Task: estimate the RPBE on rescaled r2SCAN geometries result for migration of the carbon interstitial in titanium disilicide (space group Cmcm, No. 63) (remark: not checked against measurements).
Answer: 3D migration energy barrier E_m without zero-point correction 1.80 eV and energy barrier to diffusion in 3D with zero-point vibrational energy from r2SCAN 1.76 eV

Q: What does RPBE on rescaled r2SCAN geometries give for migration of the helium interstitial in titanium (space group P63/mmc, No. 194) (remark: not checked against measurements)?
A: The 3D migration energy barrier E_m without zero-point correction is 0.32 eV and the energy barrier to diffusion in 3D with zero-point vibrational energy from r2SCAN is 0.26 eV.

Task: estimate the r²SCAN result for migration of the iodine interstitial in tantalum(IV) carbide (space group Fm-3m, No. 225) (at rest I takes a site of C and pushes that atom out) (remark: not checked against measurements; the small cell strains the interstitial, raising its energy; the small cell strains the saddle, raising its energy; a lower path may have been missed).
Answer: 3D migration energy barrier E_m without zero-point correction 5.31 eV and zero-point-corrected energy barrier to three-dimensional migration 5.30 eV

Q: What does PBEsol on rescaled r2SCAN geometries give for migration of the bromine interstitial in pentatitanium trisilicide (space group P63/mcm, No. 193) (remark: not checked against measurements)?
A: The 3D migration energy barrier E_m without zero-point correction is 6.51 eV and the energy barrier to diffusion in 3D with zero-point vibrational energy from r2SCAN is 6.50 eV.

Task: estimate the PBEsol on rescaled r2SCAN geometries result for Cl migration by the interstitial mechanism in MoN (space group Pnma) (at rest Cl takes a site of N and pushes that atom out) (remark: not checked against measurements; the small cell strains the interstitial, raising its energy; the small cell strains the saddle, raising its energy; an unconverged hop may be higher; a lower path may have been missed).
Answer: 3D migration energy barrier E_m without zero-point correction 5.31 eV and energy barrier to diffusion in 3D with zero-point vibrational energy from r2SCAN 5.30 eV

Q: What does r2SCAN+rVV10 on rescaled r2SCAN geometries give for Br migration by the interstitial mechanism in TiAl (space group P4/mmm) (remark: not checked against measurements; run without spin, though r2SCAN would give the crystal moments)?
A: The 3D migration energy barrier E_m without zero-point correction is 1.72 eV and the energy barrier to diffusion in 3D with zero-point vibrational energy from r2SCAN is 1.71 eV.

Q: What does RPBE on rescaled r2SCAN geometries give for migration of the phosphorus interstitial in cobalt monoaluminide (space group Pm-3m, No. 221) (remark: not checked against measurements; run without spin, though r2SCAN would give the crystal moments; the small cell strains the interstitial, raising its energy; the small cell strains the saddle, raising its energy)?
A: The 3D migration energy barrier E_m without zero-point correction is 0.23 eV and the energy barrier to diffusion in 3D with zero-point vibrational energy from r2SCAN is 0.21 eV.

Task: estimate the RPBE on rescaled r2SCAN geometries result for Cl migration by the interstitial mechanism in Ti2N (space group P42/mnm) (at rest Cl takes a site of N and pushes that atom out) (remark: not checked against measurements; the lowest interstitial has a host atom off its site, which may take a high barrier to reach; in the undisturbed crystal it would dissolve less, bind to vacancies more strongly and perhaps move faster; reaching this path from the most stable site may cost more).
Answer: 3D migration energy barrier E_m without zero-point correction 2.48 eV and energy barrier to diffusion in 3D with zero-point vibrational energy from r2SCAN 2.47 eV

Q: What does PBEsol on rescaled r2SCAN geometries give for migration of the chlorine interstitial in trimolybdenum silicide (space group Pm-3n, No. 223) (remark: not checked against measurements; one hop wasn't confirmed by a DFT saddle, so a barrier may be higher)?
A: The 3D migration energy barrier E_m without zero-point correction is 0.19 eV and the energy barrier to diffusion in 3D with zero-point vibrational energy from r2SCAN is 0.17 eV.

Q: What does r2SCAN+rVV10 on rescaled r2SCAN geometries give for migration of the chlorine interstitial in vanadium(III) nitride (space group P-6m2, No. 187) (at rest Cl takes a site of N and pushes that atom out) (remark: not checked against measurements; the lowest interstitial has a host atom off its site, which may take a high barrier to reach; in the undisturbed crystal it would dissolve less, bind to vacancies much more strongly and perhaps move faster; the small cell strains the interstitial, raising its energy; the small cell strains the saddle, raising its energy; a lower path may have been missed)?
A: The 3D migration energy barrier E_m without zero-point correction is 5.23 eV and the energy barrier to diffusion in 3D with zero-point vibrational energy from r2SCAN is 5.21 eV.